Calculated properties

## Sr2Ca2MgCdP4 (Cm), -1% [100] uniaxial strain
r²SCAN results
largest Sr–ligand distance in the first coordination shell: 3.209 Å
average Poisson strain: 0.368 %

## SrCaNb2O6 (Pmn21), +2.25% uniaxial strain along [010]
r²SCAN results
largest Sr–ligand distance in the first coordination shell: 2.773 Å
average Poisson strain: -0.715 %

## SrPb5Te6 (C2/m), biaxially strained by -1.5% in the (001) plane
HSE results
largest Sr–ligand distance in the first coordination shell: 3.300 Å
lattice strain perpendicular to the (001) planes: 1.567 %

## SrCa2MoN4 (Pmn2_1)
HSE results
largest Sr–ligand distance in the first coordination shell: 2.941 Å

## Sr2Zn2As3 (C2/m), -2.4% biaxial strain in the (001) plane
r²SCAN results
largest Sr–ligand distance in the first coordination shell: 3.449 Å
lattice strain perpendicular to the (001) planes: 1.694 %

## Sr2TaNO3 (Immm), pressurized to 6 GPa
HSE results
largest Sr–ligand distance in the first coordination shell: 2.823 Å
dilatation ΔV/V: -3.630 %

## pseudowollastonite-type strontium metasilicate, -1.2% [010] uniaxial strain
r²SCAN results
largest Sr–ligand distance in the first coordination shell: 2.730 Å
average Poisson strain: 0.331 %

## SrMoW5S8 (P1), pressurized to 10 GPa
r²SCAN results
largest Sr–ligand distance in the first coordination shell: 2.968 Å
dilatation ΔV/V: -10.82 %

## SrPdFeAs2 (F222), +0.8% uniaxial strain along [001]
GGA-PBEsol results
largest Sr–ligand distance in the first coordination shell: 3.496 Å
average Poisson strain: -0.259 %

## Sr12Si3GeO4 (Pm), +1.5% [001] uniaxial strain
r²SCAN results
largest Sr–ligand distance in the first coordination shell: 2.589 Å
average Poisson strain: -0.306 %

## BaSrRu2O6 (Imm2), +1.5% [001] uniaxial strain
r²SCAN results
largest Sr–ligand distance in the first coordination shell: 3.166 Å
average Poisson strain: -0.456 %

## SrAuIn (Pnma)
r²SCAN results
largest Sr–ligand distance in the first coordination shell: 4.091 Å

## SrSc2S3O (Cmc2_1), biaxially strained by +1.5% in the (001) plane
HSE results
largest Sr–ligand distance in the first coordination shell: 3.239 Å
lattice strain perpendicular to the (001) planes: -0.878 %

## BaSrNi2Zn2Ge4 (C222), pressurized to 12 GPa
r²SCAN results
largest Sr–ligand distance in the first coordination shell: 3.250 Å
dilatation ΔV/V: -11.65 %

## SrHgGeSe4 (Ama2), pressurized to 2 GPa
r²SCAN results
largest Sr–ligand distance in the first coordination shell: 3.268 Å
dilatation ΔV/V: -5.270 %

## Sr2MnO3 (C2/c), -2% biaxial strain in the (001) plane
r²SCAN results
remark: not the ground state
largest Sr–ligand distance in the first coordination shell: 2.836 Å
lattice strain perpendicular to the (001) planes: 1.864 %